Simulation summary

[DFT-LDA] orthorhombic Rh2CdPb2Ge (Fmm2, #42) (remark: doubtful: the cell and its end members may not have kept one structure): energy of mixing from Rh2CdPb3 and Rh2CdGe3 in the Fmm2 structure = 56.85 meV/atom